{"formula": "bare cubic TaN(100), distorted", "case": "surface Ta atom (bonded to 5 N, and to Cl of the adsorbate; level with the adsorbate-free surface's top heavy atom) beside reacted Cl2 (split into 2 × Cl (on Ta)), coverage 0.65 per nm²", "xc": "r²SCAN ΔSCF on r²SCAN+rVV10 geometries", "remark": "its lab check passed, but had no case like this; the thin slab distorts; the surface is metastable, as it has a lower form; the slab is probably too thin, so it may be 0.4 eV off; its calibration, in a metal, may not carry over; other products may be lower", "Ta 4f7/2 BE (vs. E_F, one-point calibration to experiment) [eV]": 24.32}